{"formula": "ZrIr2Zn", "sg": "P4/mmm", "xc": "HSE12s", "ΘD (elastic) [K]": 328.9}